WLuSr2O6 [C2/m] by HSE12 => lowest optical phonon at the zone centre (negative if imaginary) 89.01 cm⁻¹
CuLiBa2 [P4/mmm] by GGA-PBEsol => lowest optical phonon at the zone centre (negative if imaginary) 42.40 cm⁻¹
K2CsI3 [P-3m1] by PET-OMat-S (machine-learned potential) => lowest optical phonon at the zone centre (negative if imaginary) 32.99 cm⁻¹
ordered InP0.25As0.25Sb0.5 [Pmm2], at 1.5 GPa by GGA-PBEsol => lowest optical phonon at the zone centre (negative if imaginary) 29.41 cm⁻¹
Pt3Ni2 [C2/m], on the lattice of Rh3Ni2 by PET-OMat-S (machine-learned potential) => lowest optical phonon at the zone centre (negative if imaginary) 121.0 cm⁻¹
MnCu2SiS4 [Pmn21] by GGA-PBEsol => lowest optical phonon at the zone centre (negative if imaginary) 58.07 cm⁻¹
orthorhombic Cu3Ge, -1.5% uniaxial strain along [001], other dimensions held by r²SCAN => lowest optical phonon at the zone centre (negative if imaginary) 110.3 cm⁻¹
Sr2Ba2P2O [I4/mmm], +2% biaxial strain in the (001) plane, other dimensions held by SevenNet-0+D3(BJ) (machine-learned potential) => lowest optical phonon at the zone centre (negative if imaginary) 45.40 cm⁻¹
Zn2STe [P3m1], +3% uniaxial strain along [11-20] by MACE-MPA-0 (machine-learned potential) => lowest optical phonon at the zone centre (negative if imaginary) 30.64 cm⁻¹
ordered CdS0.6Te0.4 [Imm2] by PET-OMat-S (machine-learned potential) => lowest optical phonon at the zone centre (negative if imaginary) 30.67 cm⁻¹, mean lattice thermal conductivity at 300 K 3.993 W/(m K), mean lattice thermal conductivity at 300 K with a single isotope of each element 4.055 W/(m K)
Rb2Na2ZrS3Se [P1] by r²SCAN => lowest optical phonon at the zone centre (negative if imaginary) 42.07 cm⁻¹, mean electronic relative permittivity 2.957, long-wavelength refractive index (mean over directions) 1.720
Ga2In2BAs5 [I-4m2] by GGA-PBEsol => lowest optical phonon at the zone centre (negative if imaginary) 43.21 cm⁻¹
AgBaSeF [P4/nmm], +1% uniaxial strain along [100] by GGA-PBEsol => lowest optical phonon at the zone centre (negative if imaginary) 53.28 cm⁻¹
ordered Ta0.5Nb0.5WMo4 [P-1], +2.4% biaxial strain in the (100) plane by MACE-MPA-0 (machine-learned potential) => lowest optical phonon at the zone centre (negative if imaginary) 106.8 cm⁻¹
VLaNaO4 [P4/nmm], -1.5% uniaxial strain along [001] by r²SCAN (remark: not the ground state) => lowest optical phonon at the zone centre (negative if imaginary) 68.14 cm⁻¹
GaAcBaO4 [I4mm] by r2SCAN+D3(BJ) => lowest optical phonon at the zone centre (negative if imaginary) 91.94 cm⁻¹, mean electronic relative permittivity 4.306, long-wavelength refractive index (mean over directions) 2.075
SnMgO3 [P21/m], +1.5% biaxial strain in the (001) plane by rVV10 => lowest optical phonon at the zone centre (negative if imaginary) 85.21 cm⁻¹
BaLi2O2 [P-3m1] by MACE-MPA-0 (machine-learned potential) => lowest optical phonon at the zone centre (negative if imaginary) 138.3 cm⁻¹
Zr3Pd [Pm-3n] by GGA-PBEsol => lowest optical phonon at the zone centre (negative if imaginary) 97.17 cm⁻¹
spinel GeSi2N4, at 5 GPa by r²SCAN => lowest optical phonon at the zone centre (negative if imaginary) 268.8 cm⁻¹, mean lattice thermal conductivity at 300 K 101.2 W/(m K), mean lattice thermal conductivity at 300 K with a single isotope of each element 112.6 W/(m K)
Pb5C4Ge [I-4] by PET-MAD-S 1.6 (machine-learned potential) => lowest optical phonon at the zone centre (negative if imaginary) 59.17 cm⁻¹
AlIr2Sr2Si [P4mm], -3% biaxial strain in the (001) plane by MACE-MPA-0 (machine-learned potential) => lowest optical phonon at the zone centre (negative if imaginary) 90.49 cm⁻¹
La2O2Te [P-3m1] by SevenNet-l3i5 (machine-learned potential) => lowest optical phonon at the zone centre (negative if imaginary) 81.15 cm⁻¹
Al5Ga2P4Sb3 [R3m], +4.5% biaxial strain in the (11-20) plane by SevenNet-l3i5 (machine-learned potential) => lowest optical phonon at the zone centre (negative if imaginary) 33.12 cm⁻¹